DFT results

## (101)-oriented BMo4Si surface [P4/mcc, No. 124], 7.4 Å thick film
HSE results
N(E) within ~0.2 eV of E_F: 0.402 states/eV per atom

## Hf4PdSbTi2 [Pm, No. 6]
LAK results
remark: doubtful: it includes the strain energy of another functional's geometry
E_f: -0.19 eV atom⁻¹

## Ba2Zn2Al [C2/m], (010) surface, 4.9 Å film
HSE results
remark: doubtful: it includes the strain energy of another functional's geometry
surface energy per unit area: 0.43 J/m2

## B6Fe3Ni20 [Fm-3m, No. 225]
GGA-PBEsol results
cell length a: 10.33 Å
lab value: a = 10.501 Å (Cr23C6 type (tau), metastable)

## (100)-oriented BiTeU surface [P4/nmm, No. 129], 10.9 Å thick film
GGA-PBEsol results
calculated E_gap: 0.00 eV

## (11-20)-oriented S2SeTe2Zn5 surface [R3m, No. 160], 4.0 Å thick film
HISS+SOC results
remark: doubtful: it includes the strain energy of another functional's geometry
surface energy per unit area: 0.22 J/m2

## Rh3Ta2 [Fdd2, No. 43]
r²SCAN results
E_f: -0.51 eV atom⁻¹

## thortveitite-type In2Ge2O7 [C2/m], Se substituting for In, 1 in 6
HSE results
remark: doubtful: a missing or small moment may come from starting with too little spin, or none
calculated widest band gap in the vicinity of the Fermi level: 3.429 eV
calculated HOMO-LUMO gap: 0.000 eV
lab value: undoped In2Ge2O7 (C2/m): band gap = 4.43 eV

## Co4Rh [I4/mmm, No. 139]
GGA-PBEsol results
volume: 11.2 Å³/atom

## (001)-oriented CuKS surface [Pnma, No. 62], 9.3 Å thick film
r²SCAN results
E_vac − E_CBM: 2.20 eV

## Br3I3Mg2Mn [P1, No. 1]
LAK results
maximum spin magnetic moment on a single atom: 4.494 Bohr magnetons

## CrRh3 [P63/mmc], Ni substituting for Cr, 16.7% Ni
GGA-PBEsol results
N(E) within ~0.4 eV of E_F: 1.121 states/eV per atom
DOS spin polarization near E_F: 7.85 %
maximum spin magnetic moment on a single atom: 0.831 Bohr magnetons

## L10 FeNi [P4/mmm, No. 123], Ge-on-Ni substitution (Ge_Ni), x_Ge = 25%
optB86b-vdW results
N(E) within ~0.4 eV of E_F: 0.895 states/eV per atom
DOS spin polarization near E_F: -44.13 %
total magnetic moment per cell: 11.28 Bohr magnetons
maximum spin magnetic moment on a single atom: 2.442 Bohr magnetons

## AgCl4Cu2 [P-42m, No. 111], Hg-on-Cu substitution (Hg_Cu), substituted fraction x = 1/8
GGA-PBEsol results
remark: doubtful
total magnetic moment per cell: 1.852 Bohr magnetons

## (100)-oriented S3Sc2 surface [Fddd, No. 70], 3.7 Å thick film
r²SCAN+rVV10 results
surface energy per unit area: 1.00 J/m2

## (11-20)-oriented ordered InP0.75As0.25 surface [P3m1, No. 156], 4.2 Å thick film
GGA-PBEsol results
ionization potential (IP): 5.52 eV

## InMn8Nb3 [P3m1, No. 156], Ta-on-Nb substitution (Ta_Nb) (next to 1 In, 12 Mn and 3 Nb), substituted fraction x = 1/9
SevenNet-l3i5 (machine-learned potential) results
energy of substitution: -0.20 eV

## Nb8Fe [Fmmm]
GGA-PBEsol results
remark: without LO-TO splitting
highest-frequency Γ mode without LO–TO splitting: 223 1/cm

## GaIr3Y2 [P6_3/mmc, No. 194], neutral Ir vacancy (V_Ir), 36-atom host supercell, chemical potentials taken from the elemental phases
SevenNet-0 (machine-learned potential) results
E_form: 2.07 eV

## AgLa2Rh4Sb3 [P-4m2, No. 115], neutral antisite La on the Rh sublattice (La_Rh) (site 2 of 3), 30-site supercell
GGA-PBEsol results
remark: doubtful: the average over energy may be far from the value at the Fermi level itself, and can even change the other way
N(E) within ~0.4 eV of E_F: 0.556 states/eV per atom

## (100)-oriented Ni2P2Sr surface [I4/mmm, No. 139], 7.8 Å thick film
r²SCAN results
WF: 3.54 eV

## In4GaAs3N2 [C2/m]
GGA-PBEsol results
N(E) within ~0.4 eV of E_F: 0.354 states/eV per atom

## HfAsO4F [C2/m], neutral As vacancy, 28-atom cell, from the pure elements
SevenNet-0 (machine-learned potential) results
E_form: 8.72 eV

## (100)-oriented BaCuGa3 surface [I4mm, No. 107], 6.6 Å thick film
r²SCAN results
surface energy per unit area: 0.83 J/m2